Cs2TeCl4Br2 (I4/mmm), (100) face, 15.1 Å thick
functional: r2SCAN
electron affinity: 3.89 eV